Calculated properties

We ran r2SCAN+rVV10 on a neutral Va_Cu center (site 3 of 3) in Pd4NiCu3 (space group No. 123) (32-atom cell) and found that its mean density of states in a window of roughly ±0.4 eV centred on EF is 0.717 states/eV per atom, its spin polarization ratio near the Fermi energy is -31.87 %, its net spin magnetization integrated over the cell is 6.657 Bohr magnetons and its largest single-site spin moment (m_max) is 1.207 Bohr magnetons.
We ran PBEsol on Zn4Ge4SiAs7 (space group C2) (far pair) and found that its E_int of the pair (< 0 for attraction) is 0.011 eV.
When Zr5Pb3Te (space group No. 193) is calculated with PBEsol, the mean density of states in a window of roughly ±0.4 eV centred on EF is 0.509 states/eV per atom.
We ran DD-PBE0+SOC on a S_Se center (2-fold site) in Ga5P3Se3 (space group No. 6) (1 in 9) and found that its computed largest spacing between adjacent energy levels near the Fermi level is 1.613 eV and its computed occupied-unoccupied gap is 1.613 eV.
When a Sn_Ga center (site 2 of 2) in ordered Sc0.375In0.375Ga0.25N (space group No. 10) (1 in 4) is calculated with mBEEF, the ΔE_sub is 1.56 eV.
We ran rev-vdW-DF2 on a Ga_Si center (site 2 of 5) in SnSi5 (space group No. 36) (1 in 30) and found that its mean density of states in a window of roughly ±0.4 eV centred on EF is 0.081 states/eV per atom.
We ran MS-PBEl on ordered CaAg2Sn1.5Ge0.5 (space group No. 38) (remark: doubtful: it includes the strain energy of another functional's geometry) and found that its formation energy referenced to the I4/mmm phases of CaAg2Ge2 and CaAg2Sn2 is 2.658 meV atom⁻¹.
We ran PBEsol on a neutral Va_Sc center in ScZnIn (space group No. 186) (36-atom cell, from the pure elements) and found that its energy of formation is 2.74 eV.
We ran HSE12s on the (100) surface of Mg3Si2 (space group P43212) (10.4 Å film) and found that its computed bandgap energy is 0.00 eV.
We ran r2SCAN on a neutral B_i center in PdCuSn4 (space group No. 69) (24-atom cell) and found that its mean density of states in a window of roughly ±0.4 eV centred on EF is 0.390 states/eV per atom.
We ran r2SCAN+rVV10 on a neutral Br vacancy in RbMnVBr6 (space group P312) (27-atom cell) and found that its spin polarization ratio near the Fermi energy is 100 %, its net spin magnetization integrated over the cell is 22 Bohr magnetons and its largest single-site spin moment (m_max) is 4.591 Bohr magnetons.
When the (001) surface of Ti2Pt3 (space group Cmcm) (9.2 Å film) is calculated with PBEsol, the mean density of states in a window of roughly ±0.2 eV centred on EF is 0.667 states/eV per atom.
We ran r2SCAN on Ti2WRu (space group No. 123) and found that its enthalpy of formation is -0.39 eV atom⁻¹.
We ran PET-MAD-S 1.6 (machine-learned potential) on a Pb_Sn center (site 1 of 4) in Ba2Ga3Sn5 (space group No. 21) (1 in 15) and found that its ΔE_sub is 0.16 eV.
When a neutral Va_Ca center in CaCu2Zn3 (space group No. 191) (36-atom cell) is calculated with r2SCAN, the mean density of states in a window of roughly ±0.4 eV centred on EF is 0.410 states/eV per atom.
We ran PBEsol on ordered AgAlSe0.5S1.5 (space group No. 5) and found that its atomic volume is 21.5 Å^3/atom.